Calculated properties

Crystal  Space group  Functional  Result
CdSn12Te10S3  R3  DFT-r2SCAN  mean atomic volume 31.2 Å3/atom
ScMo(BO3)2  R-3  r2SCAN+U  net magnetic moment μ 0.00 μ_B/atom
Tb2Fe12As7  P-6  DFT-r2SCAN  bulk elastic modulus 108 GPa
TlCuO  C2/c  r2SCAN+U  calculated bandgap 1.06 eV
K6MgCl8  Fm-3m  DFT-r2SCAN  r2SCAN electronic dielectric constant 2.20
ZnMo3O7  R3  r2SCANh  net magnetic moment μ 0.00 μ_B/atom
Ru2InP  Pmmn  DFT-r2SCAN  formation energy per atom -0.45 eV/atom
Th5In3B  P63/mcm  DFT-PBEsol  net magnetic moment μ 0.00 μ_B/atom
MgCoIn  P4_2/mmc  DFT-r2SCAN  highest magnetic moment on any atom 1.41 μ_B; Js 0.00 T; modulus of the electron spin polarization P(EF) 0.00 %; energetic preference for ferromagnetism over the lowest-lying alternative ordering -90 meV per magnetic atom
K4(O2)F2  Cmmm  BSE on r2SCAN  linear dichroism in O K-edge XAS 16.10 Mb; Bethe-Salpeter exciton binding energy Eb of the first O 1s absorption peak 2.5 eV
TiMoC2  P6_3/mmc  DFT-r2SCAN  formation energy per atom -0.62 eV/atom
GeSbTe3  R3m  optB86b-vdW  volumetric mass density 6.42 g/cm^3; formation energy with respect to competing phases 27 meV per atom; DOS at the Fermi level 0.59 per eV per atom